Relaxed structures from a DFT study of one Re atom on free-standing monolayer 1T-HfSe2 with one Se vacancy in the upper face

They can include metastable forms and reference structures, such as a clean host or a free molecule. Learned potentials proposed many of the starting structures, and made any amorphous part.

A slab (Hf16ReSe31, net moment 3 μB), relaxed in r2SCAN+rVV10:
48
Lattice="15.019 0 0 -7.5095 13.0068 0 0 0 17" pbc="T T F"
Se 5.364 11.948 6.596
Se -5.428 12.081 6.832
Se 7.47 8.412 6.88
Se 0.132 2.212 7.108
Se 7.368 2.25 7.14
Se 3.714 8.639 7.139
Se 11.207 2.151 7.15
Se 5.566 5.315 7.216
Se -1.878 5.42 7.198
Se 9.343 5.429 7.204
Se -3.752 8.672 7.156
Se 0.008 8.698 7.236
Se -1.831 12.013 7.196
Se 1.872 11.959 7.214
Se 3.678 2.145 7.316
Se 1.866 5.43 7.262
Hf 7.477 10.923 7.796
Hf 13.289 0.903 8.395
Hf 9.169 1.245 8.526
Hf 5.6 7.597 8.594
Hf 9.31 7.632 8.646
Hf -3.733 10.859 8.597
Hf 3.858 10.864 8.602
Hf 11.283 4.298 8.723
Hf 1.617 0.814 8.841
Hf 5.49 1.087 8.833
Hf -0.033 4.265 8.794
Hf 7.447 4.421 8.81
Hf -1.893 7.584 8.757
Hf 1.849 7.563 8.81
Hf 0.037 10.867 8.797
Hf 3.683 4.273 8.852
Se 9.09 10.157 9.96
Re 7.109 12.048 9.992
Se 5.798 9.775 10.057
Se 13.115 3.118 10.191
Se 11.18 6.548 10.241
Se 7.574 0.068 10.284
Se 1.782 3.119 10.337
Se 9.385 3.187 10.26
Se -0.027 6.509 10.331
Se 3.797 6.56 10.299
Se 7.515 6.583 10.28
Se -1.942 9.794 10.257
Se 1.991 9.859 10.255
Se -3.823 12.934 10.325
Se 5.619 3.277 10.382
Se 4.631 12.771 10.404

A slab (Hf16ReSe31, net moment 1 μB), relaxed in r2SCAN+rVV10:
48
Lattice="15.019 0 0 -7.5095 13.0068 0 0 0 17" pbc="T T F"
Se 5.355 11.953 6.598
Se -5.437 12.086 6.836
Se 7.462 8.417 6.882
Se 0.123 2.218 7.111
Se 7.359 2.254 7.145
Se 3.706 8.643 7.14
Se 11.197 2.157 7.153
Se 5.558 5.319 7.221
Se -1.886 5.426 7.2
Se 9.334 5.435 7.209
Se -3.762 8.679 7.159
Se 0 8.704 7.238
Se -1.84 12.018 7.199
Se 1.863 11.966 7.217
Se 3.67 2.15 7.32
Se 1.858 5.435 7.265
Hf 7.469 10.928 7.798
Hf 13.281 0.91 8.396
Hf 9.161 1.25 8.532
Hf 5.591 7.603 8.596
Hf 9.302 7.64 8.65
Hf -3.741 10.866 8.602
Hf 3.85 10.87 8.601
Hf 11.276 4.303 8.726
Hf 1.607 0.819 8.845
Hf 5.482 1.094 8.838
Hf -0.04 4.271 8.797
Hf 7.441 4.428 8.814
Hf -1.903 7.588 8.758
Hf 1.84 7.569 8.812
Hf 0.028 10.871 8.798
Hf 3.676 4.279 8.857
Se 9.08 10.161 9.963
Re 7.098 12.055 9.993
Se 5.789 9.781 10.059
Se 13.107 3.124 10.193
Se 11.173 6.554 10.244
Se 7.566 0.071 10.288
Se 1.773 3.124 10.341
Se 9.377 3.193 10.265
Se -0.035 6.515 10.333
Se 3.789 6.566 10.301
Se 7.507 6.589 10.284
Se -1.949 9.799 10.26
Se 1.984 9.864 10.256
Se -3.832 12.938 10.329
Se 5.61 3.282 10.387
Se 4.617 12.779 10.402

A slab (Hf16ReSe31, net moment 3 μB), relaxed in r2SCAN+rVV10:
48
Lattice="15.019 0 0 -7.5095 13.0068 0 0 0 17" pbc="T T F"
Se 5.501 11.844 6.686
Se 3.868 2.237 6.956
Se 7.462 2.177 7.022
Se 11.19 2.187 6.957
Se 5.615 5.381 7.02
Se 9.402 5.43 7.039
Se 7.49 8.607 6.961
Se 0.006 2.11 7.051
Se -1.875 5.425 7.051
Se 1.887 5.43 7.082
Se -3.75 8.674 7.051
Se -0.005 8.671 7.086
Se 3.736 8.694 7.077
Se -1.866 11.931 7.082
Se 1.886 11.9 7.079
Se -5.678 11.961 7.052
Hf 13.073 0.898 8.382
Hf 2.087 1.208 8.361
Hf 7.322 10.882 8.395
Hf 9.382 1.105 8.485
Hf 5.645 7.58 8.483
Hf -0.022 4.314 8.592
Hf 11.284 4.319 8.601
Hf 7.542 4.358 8.605
Hf -1.869 7.594 8.65
Hf 1.894 7.622 8.633
Hf 9.38 7.614 8.599
Hf -3.787 10.832 8.595
Hf 0.035 10.84 8.632
Hf 5.703 1.063 8.657
Hf 3.772 4.412 8.656
Hf 3.89 10.92 8.677
Se 3.671 0.044 10.108
Se 13.161 3.104 10.059
Se 1.872 3.163 10.108
Se 9.379 3.251 10.132
Se 7.501 6.503 10.131
Se 9.273 9.843 10.063
Se 7.533 0.019 10.182
Se 5.644 3.263 10.161
Se -0.003 6.472 10.171
Se 3.784 6.522 10.181
Se 11.241 6.491 10.154
Se -1.907 9.771 10.172
Se 1.921 9.783 10.186
Se 11.157 0.187 10.255
Se 5.74 9.581 10.253
Re 5.784 12.017 10.314

A slab (Hf16ReSe31, net moment 1 μB), relaxed in r2SCAN+rVV10:
48
Lattice="15.019 0 0 -7.5095 13.0068 0 0 0 17" pbc="T T F"
Se 0.16 2.365 6.597
Se 5.672 11.645 6.834
Se 11.065 2.308 6.879
Se -1.88 5.448 7.138
Se 5.779 5.479 7.142
Se -5.653 11.764 7.11
Se 3.774 2.204 7.152
Se 7.545 2.178 7.206
Se 1.918 5.383 7.215
Se 9.334 5.506 7.218
Se 0.025 8.627 7.236
Se 3.816 8.564 7.198
Se -1.871 11.9 7.199
Se 1.883 11.897 7.157
Se -3.735 8.652 7.263
Se 7.534 8.726 7.318
Hf 13.235 1.047 7.797
Hf 1.652 1.023 8.396
Hf 4.008 4.421 8.53
Hf 9.469 1.105 8.646
Hf -0.024 4.21 8.599
Hf 11.295 4.335 8.594
Hf 3.767 10.788 8.6
Hf 5.595 1.063 8.724
Hf 7.621 4.324 8.811
Hf 1.888 7.52 8.798
Hf -1.879 7.6 8.81
Hf 5.712 7.687 8.835
Hf 0.01 10.832 8.757
Hf -3.795 10.879 8.795
Hf 7.412 11.178 8.843
Hf 9.374 7.658 8.854
Se 11.766 0.035 9.962
Re 14.396 0.804 9.993
Se 13.082 3.075 10.057
Se 7.596 0.027 10.241
Se 3.659 0.066 10.192
Se 9.459 3.184 10.281
Se 5.583 3.263 10.262
Se 0.038 6.329 10.254
Se 3.786 6.392 10.286
Se 11.298 6.415 10.299
Se -1.853 9.752 10.331
Se 1.948 9.769 10.258
Se 5.609 9.828 10.328
Se -5.694 9.881 10.339
Se 1.244 2.589 10.403
Se 7.544 6.479 10.385

A slab (Hf16ReSe31, net moment 3 μB), relaxed in r2SCAN+rVV10:
48
Lattice="15.019 0 0 -7.5095 13.0068 0 0 0 17" pbc="T T F"
Re 5.613 9.656 6.63
Se 7.734 8.42 6.841
Se 3.917 2.263 7.035
Se 11.11 2.269 7.036
Se 3.507 8.531 7.011
Se 5.706 12.076 7.033
Se 5.65 5.4 7.149
Se 1.859 11.921 7.133
Se 0.009 2.115 7.247
Se 7.518 2.179 7.182
Se -1.891 5.417 7.23
Se 1.856 5.406 7.202
Se 9.413 5.383 7.195
Se -0.037 8.633 7.184
Se -3.734 8.66 7.189
Se -1.893 11.926 7.182
Se -5.739 11.959 7.284
Hf 12.857 1.248 8.468
Hf 2.173 1.263 8.478
Hf 7.403 10.47 8.475
Hf 5.632 7.685 8.593
Hf 3.866 10.772 8.578
Hf 9.329 1.033 8.738
Hf -3.772 10.825 8.726
Hf 0.025 10.807 8.688
Hf 5.717 1.074 8.751
Hf 0.012 4.356 8.751
Hf 7.511 4.371 8.783
Hf 11.219 4.417 8.813
Hf 3.81 4.479 8.765
Hf -1.891 7.613 8.769
Hf 1.856 7.6 8.816
Hf 9.378 7.571 8.782
Se 3.699 0.05 10.225
Se 13.13 3.135 10.241
Se 1.908 3.182 10.233
Se 1.917 9.794 10.246
Se 9.305 9.765 10.228
Se 3.847 13.001 10.162
Se 9.375 3.221 10.299
Se 5.628 3.257 10.292
Se -0.017 6.48 10.339
Se 7.459 6.542 10.26
Se 3.786 6.565 10.312
Se -1.888 9.784 10.297
Se 5.648 9.807 10.333
Se 0.012 12.979 10.326
Se 11.254 6.515 10.37

A slab (Hf16ReSe31, net moment 1 μB), relaxed in r2SCAN+rVV10:
48
Lattice="15.019 0 0 -7.5095 13.0068 0 0 0 17" pbc="T T F"
Se 3.98 2.328 6.792
Se 11.035 2.329 6.793
Se -5.577 11.757 6.79
Se 5.572 11.758 6.792
Se -1.854 11.912 6.935
Se 1.851 11.912 6.936
Se 7.508 2.272 6.953
Se -3.746 8.603 7.027
Se -0.002 8.586 7.032
Se 3.742 8.604 7.028
Se -0.003 2.11 7.061
Se -1.865 5.383 7.061
Se 1.86 5.383 7.061
Se 5.646 5.493 7.082
Se 9.369 5.493 7.082
Se 7.508 8.785 7.131
Hf 2.192 0.943 8.087
Hf 12.822 0.944 8.09
Hf 5.701 1.106 8.469
Hf 9.314 1.105 8.469
Hf -3.705 10.774 8.506
Hf -0.002 10.805 8.473
Hf 3.703 10.774 8.509
Hf 3.771 4.333 8.571
Hf 11.246 4.332 8.573
Hf 7.509 4.413 8.633
Hf -1.878 7.523 8.625
Hf 1.874 7.524 8.625
Hf 5.678 7.685 8.627
Hf 9.337 7.686 8.627
Hf 7.508 11.323 8.613
Hf -0.001 4.25 8.656
Re -0.002 1.127 9.462
Se 3.761 0.026 9.954
Se 11.252 0.026 9.957
Se 1.884 3.028 10.045
Se 13.131 3.027 10.045
Se -0.002 12.996 10.046
Se 5.63 3.212 10.113
Se 9.384 3.213 10.114
Se -1.867 9.771 10.096
Se 1.863 9.77 10.097
Se -5.658 9.944 10.088
Se 5.655 9.943 10.089
Se -0.002 6.449 10.185
Se 3.763 6.482 10.161
Se 7.507 6.546 10.21
Se 11.253 6.483 10.162

A slab (Hf16ReSe31, net moment 1 μB), relaxed in r2SCAN+rVV10:
48
Lattice="15.019 0 0 -7.5095 13.0068 0 0 0 17" pbc="T T F"
Se -0.002 2.429 6.792
Se -5.41 11.794 6.793
Se 5.406 11.794 6.792
Re -0.002 0.002 6.902
Se 3.852 2.226 6.918
Se 11.163 2.226 6.919
Se 7.507 8.558 6.918
Se 7.508 2.184 7.068
Se 5.643 5.413 7.067
Se 9.371 5.414 7.068
Se -1.894 5.456 7.061
Se 1.889 5.456 7.061
Se -3.733 8.643 7.061
Se 3.729 8.643 7.061
Se -0.002 8.672 7.079
Se -1.843 11.919 7.061
Se 1.838 11.919 7.061
Hf 2.01 1.163 8.34
Hf 13.005 1.163 8.341
Hf 7.507 10.685 8.34
Hf 5.66 1.069 8.612
Hf 9.354 1.07 8.612
Hf -0.001 4.368 8.613
Hf 3.756 4.371 8.611
Hf 11.261 4.371 8.612
Hf -1.875 7.592 8.643
Hf 1.87 7.592 8.642
Hf 5.602 7.569 8.611
Hf 9.412 7.569 8.612
Hf -3.731 10.824 8.614
Hf -0.002 10.834 8.643
Hf 3.726 10.825 8.613
Hf 7.508 4.335 8.682
Se 3.644 0.032 10.078
Se 11.37 0.032 10.078
Se 1.847 3.144 10.078
Se 13.167 3.144 10.078
Se 5.71 9.835 10.078
Se 9.304 9.836 10.078
Se 7.507 0.014 10.208
Se 5.607 3.241 10.173
Se 9.407 3.24 10.173
Se -0.002 6.486 10.201
Se 3.765 6.498 10.208
Se 7.507 6.53 10.173
Se 11.251 6.498 10.208
Se -1.896 9.766 10.201
Se 1.892 9.766 10.201

A slab (Hf16ReSe31, net moment 3 μB), relaxed in r2SCAN+rVV10:
48
Lattice="15.019 0 0 -7.5095 13.0068 0 0 0 17" pbc="T T F"
Se -5.171 12.216 6.568
Se 7.364 8.253 6.867
Se -0.028 2.232 7.12
Se -3.789 8.669 7.102
Se 11.178 2.208 7.228
Se 9.327 5.349 7.204
Se -1.917 5.412 7.204
Se 0.05 8.702 7.24
Se -1.708 12.009 7.153
Se 5.595 11.975 7.164
Se 3.739 2.176 7.287
Se 7.541 2.179 7.314
Se 1.88 5.434 7.276
Se 5.564 5.358 7.332
Se 3.764 8.695 7.295
Hf 7.958 10.721 7.329
Se 1.934 11.952 7.318
Hf -3.594 10.895 8.524
Hf 9.289 7.545 8.592
Hf 1.515 0.685 8.655
Hf 13.161 1.209 8.691
Hf -1.888 7.585 8.685
Hf 5.565 1.12 8.78
Hf 0.039 4.314 8.783
Hf 11.254 4.361 8.796
Hf 1.847 7.589 8.842
Hf 0.106 10.875 8.841
Hf 9.398 1.104 8.901
Hf 3.703 4.242 8.858
Hf 7.455 4.314 8.867
Hf 5.557 7.579 8.85
Hf 3.872 10.831 8.897
Re 6.922 11.825 9.344
Se 9.033 10.169 9.669
Se 11.182 6.62 10.239
Se -1.977 9.789 10.222
Se -3.889 12.916 10.185
Se 1.754 3.02 10.252
Se 13.123 3.271 10.335
Se -0.068 6.514 10.325
Se 7.574 6.589 10.32
Se 7.493 0.001 10.396
Se 11.4 0.043 10.373
Se 5.604 3.222 10.432
Se 9.388 3.296 10.411
Se 3.73 6.48 10.393
Se 5.678 9.75 10.416
Se 1.893 9.755 10.406

A slab (Hf16ReSe31, net moment 3 μB), relaxed in r2SCAN+rVV10:
48
Lattice="15.019 0 0 -7.5095 13.0068 0 0 0 17" pbc="T T F"
Se 0.209 2.415 6.411
Se -5.414 11.666 6.455
Se 5.59 11.778 6.523
Se 3.911 2.284 6.683
Se 5.876 5.53 6.759
Se 7.586 8.636 6.756
Se -1.708 11.918 6.817
Se -3.609 8.557 6.875
Se 3.79 8.766 6.942
Se 7.695 2.202 6.999
Se 9.474 5.395 7.016
Se 0.066 8.642 6.952
Se 1.96 12.045 7.048
Se -1.96 5.31 7.072
Se 1.816 5.276 7.145
Se 11.541 2.056 7.555
Re 14.148 0.604 7.789
Hf 1.867 0.891 7.751
Hf 4.08 4.511 8.13
Hf 7.581 10.988 8.089
Hf 5.615 1.096 8.318
Hf -3.642 10.82 8.266
Hf 9.424 7.689 8.438
Hf 5.724 7.772 8.4
Hf -0.164 4.025 8.505
Hf 1.978 7.613 8.515
Hf 0.113 10.813 8.501
Hf 3.98 11.048 8.504
Hf 7.624 4.397 8.569
Hf -1.763 7.576 8.578
Hf 9.306 1.079 8.722
Hf 11.263 4.459 8.768
Se 3.618 0.067 9.678
Hf 12.783 1.383 9.754
Se 0.514 1.742 9.832
Se -5.65 9.961 9.823
Se 5.524 3.282 9.905
Se 3.92 6.469 9.915
Se 5.843 9.879 9.936
Se 0.111 6.375 9.99
Se 7.563 6.608 10.009
Se 1.969 9.749 10.025
Se -1.868 9.812 9.991
Se -3.779 6.73 10.13
Se -0.151 12.995 10.076
Se 9.287 3.298 10.245
Se 3.462 12.765 10.521
Se -1.994 3.811 10.59
